Simulation summary

Compound & Symmetry & Case & Method & Remark & Result \\
\hline
orthorhombic Y4CBiSb & Cmcm, #63 & - & mBEEF & doubtful: it includes the strain energy of another functional's geometry & ΔEf -0.86 eV atom⁻¹ \\
monoclinic Na6AsPS8 & Pm, #6 & - & r2SCANh & - & reflectance R at λ = 589 nm 10.12 %; refractive index n (λ = 589 nm) 1.933; 589 nm extinction coefficient 0.000; refractive index n (λ = 193 nm) 2.173; 193 nm extinction coefficient 0.931 \\
orthorhombic V5Ru6Zn & Cmmm, #65 & - & PET-MAD-S 1.6 (machine-learned potential) & without LO-TO splitting & top zone-centre optical mode 295 1/cm \\
Sn2SiGe3 & P1 & Bi substituting for Ge (site 3 of 6), 1 in 12 & WC & doubtful: it includes the strain energy of another functional's geometry & substitution energy E_sub 0.82 eV \\
tetragonal YbRu2Ge2 & I4/mmm, #139 & (100) facet, thickness t = 10.5 Å & HSEsol & doubtful: it includes the strain energy of another functional's geometry & surface energy γ 2.03 J/m2 \\
orthorhombic SrNi2ZnF8 & Cmmm, #65 & (100) facet, thickness t = 10.2 Å & HSE & - & E_vac − E_CBM 4.26 eV \\
tetragonal SrRh2Ga2 & I4/mmm, #139 & (100) facet, thickness t = 6.5 Å & PET-OMat-S (machine-learned potential) & - & surface energy γ 1.23 J/m2 \\
tetragonal ordered CuIn0.5Al0.5S2 & I-42m, #121 & lead incorporated on the copper sublattice (Pb_Cu), 1 of 8 replaced & vdW-DF2 & - & substitution energy E_sub 1.28 eV \\
tetragonal BaRh2P2 & I4/mmm, #139 & neutral barium vacancy (V_Ba), 25-atom supercell, referenced to the pure elements & MACE-MPA-0 (machine-learned potential) & - & formation energy E_f 2.64 eV \\
Sr4BiP2 & I-42d & - & GGA-PBEsol & - & bulk modulus 36 GPa \\
tetragonal Sc4Ga2O & I4/mmm, #139 & - & SOGGA & doubtful: it includes the strain energy of another functional's geometry & ΔEf -1.26 eV atom⁻¹ \\
trigonal MgLaAu2Zn2 & P-3m1, #164 & (10-10) facet, thickness t = 15.5 Å & r²SCAN & - & surface energy γ 1.25 J/m2 \\
monoclinic Na2AgTl3S6 & C2/m, #12 & - & HSE & - & ΔEf -0.43 eV atom⁻¹ \\
Ca2CdO3 & - & (001)-oriented film, film thickness ~10 Å, {110}-oriented with respect to the parent cubic axes & PBEsol+D4 & - & ionisation energy 3.48 eV \\
orthorhombic MoPAs & Cmc21, #36 & (010) facet, thickness t = 5.7 Å & MACE-MPA-0 (machine-learned potential) & - & surface energy γ 0.76 J/m2 \\
BaLaAu4 & P6/mmm & (11-20) surface, 7.1 Å film & HSE & doubtful: it includes the strain energy of another functional's geometry & surface energy γ 0.79 J/m2 \\
rhombohedral Au3Cu & R-3m, #166 & (11-20) facet, thickness t = 8.5 Å & HSE & doubtful: it includes the strain energy of another functional's geometry & surface energy γ 1.09 J/m2 \\
tetragonal Nb4VIr5 & P4/mmm, #123 & (101) facet, thickness t = 11.2 Å & r²SCAN & - & electron work function 4.20 eV \\
monoclinic Hf5TiSi6 & C2, #5 & - & GGA-PBEsol & - & DOS within ~0.4 eV of EF 0.331 states/eV per atom; VRH shear modulus G 99.70 GPa; E_VRH 247.5 GPa; highest zone-center phonon frequency of the computed cell 448.6 1/cm; mixing enthalpy with respect to Cmcm TiSi and Cmcm HfSi 12.30 meV atom⁻¹; Voigt-Reuss-Hill Poisson ratio ν_VRH 0.241 \\
trigonal HfZrCN & P3m1, #156 & phosphorus incorporated on the carbon sublattice (P_C) (site 1 of 3), 8.33% P doping & r2SCAN+SOC & - & DOS within ~0.4 eV of EF 0.247 states/eV per atom \\
NaBTiO4 & I-4 & - & r²SCAN & - & ΔEf -2.78 eV atom⁻¹ \\
tetragonal FrK2CrO4 & I-42m, #121 & - & LC-ωPBE & doubtful & calculated largest spacing between adjacent energy levels near the Fermi level 7.897 eV \\
AuAl & P63/mcm & (0001) surface, 9.5 Å film & GGA-PBEsol & - & electron work function 4.71 eV \\
tetragonal Ni4Cu3Zn & I4/mmm, #139 & - & PET-OMat-S (machine-learned potential) & without LO-TO splitting & top zone-centre optical mode 260 1/cm \\
rhombohedral ZnGa4As4S & R3m, #160 & - & HSE & - & calculated largest spacing between adjacent energy levels near the Fermi level 1.475 eV; calculated electronic gap between occupied and empty levels 1.475 eV \\
D019 Ti3Sn & P63/mmc & (10-10) surface, 5.1 Å film & HSEsol & - & DOS within ~0.2 eV of EF 1.153 states/eV per atom \\
ScFeCo2Sb2 & Pmn21 & (010) surface, 8.2 Å film & HSE & - & calculated band gap 0.00 eV \\
rhombohedral Na2LiTlCl6 & R3, #146 & - & r²SCAN & - & unit-cell parameter a 6.666 Å; lattice parameter c 20.02 Å \\
orthorhombic Fr4AuBr3 & Cmmm, #65 & silver incorporated on the gold sublattice (Ag_Au), 1 of 4 replaced & r²SCAN & - & substitution energy E_sub 0.95 eV \\
tetragonal Ag2HgGeSe4 & I-42m, #121 & (100) facet, thickness t = 8.8 Å & HISS+SOC & - & calculated Eg^dir 1.250 eV \\
tetragonal RuNbO4 & I41md, #109 & - & r²SCAN & - & net magnetization 0.17 μB/atom \\
monoclinic Mg2ZnN2 & C2/m, #12 & (100) facet, thickness t = 4.6 Å & r2SCAN+D3(BJ)-ATM & - & ionisation energy 4.08 eV \\